DFT results

Calculations on francium silver sulfide (FrAg₃S₂) in P3̄m1 with r2SCAN+rVV10 yield a calculated direct gap E_g^dir of 2.57 eV, a calculated band gap with SOC of 2.22 eV and a calculated direct band gap with SOC of 2.55 eV.